Simulation summary

BLYP gives MgFe2O4 (Imma) a magnetic moment of 0.01 μB per atom. Experiment gives MgFe2O4 (spinel, Fd-3m) a saturation moment per atom of 0.157 μB (0 K).
PBEsol gives CePO4 (cerium orthophosphate) (P2_1/c, no. 14) a magnetic moment of 0.17 μB per atom.